HSE run on Pt₂RbSe₃ (R3̄m) finished: computed smallest direct band-gap energy Eg,dir = 1.68 eV
r²SCAN run on VBaKP₂ (C2/m) finished: computed smallest direct band-gap energy Eg,dir = 0.33 eV